Computed values

Q: What does r2SCAN+rVV10 give for LaIn2Bi [P4/mmm]?
A: The average Bader volume of La is 23.7 Å3, the average Bader volume of In is 27.6 Å3 and the average Bader volume of Bi is 33.6 Å3.

Task: estimate the r2SCAN+U result for VZrO4 [Cmmm].
Answer: average Bader volume of Zr 9.9 Å3, average Bader volume of V 7.2 Å3 and average Bader volume of O 12.7 Å3

Task: estimate the r2SCAN+rVV10 result for TaPo2Cl6 [P-1].
Answer: average Bader volume of Ta 10.8 Å3, average Bader volume of Po 36.5 Å3 and average Bader volume of Cl 29.2 Å3

Q: What does r2SCAN+rVV10 give for InCd2CsCl6 [Cmcm]?
A: The average Bader volume of Cs is 33.0 Å3, the average Bader volume of Cd is 16.9 Å3, the average Bader volume of In is 28.0 Å3 and the average Bader volume of Cl is 29.2 Å3.

Task: estimate the DFT (r2SCAN) result for SnCu2CaS4 [I-42m].
Answer: average Bader volume of Ca 15.1 Å3, average Bader volume of Cu 15.2 Å3, average Bader volume of Sn 18.7 Å3 and average Bader volume of S 28.4 Å3

Q: What does DFT (r2SCAN) give for Ir4MgSc5 [P4/mmm]?
A: The average Bader volume of Sc is 10.6 Å3, the average Bader volume of Mg is 18.8 Å3 and the average Bader volume of Ir is 25.8 Å3.

Task: estimate the DFT (r2SCAN) result for In2Zn15Sc2 [R-3m].
Answer: average Bader volume of Sc 13.0 Å3, average Bader volume of Zn 15.6 Å3 and average Bader volume of In 21.0 Å3

Q: What does DFT (r2SCAN) give for Tm3B5O12 [Pmna]?
A: The average Bader volume of Tm is 11.7 Å3, the average Bader volume of B is 1.2 Å3 and the average Bader volume of O is 11.7 Å3.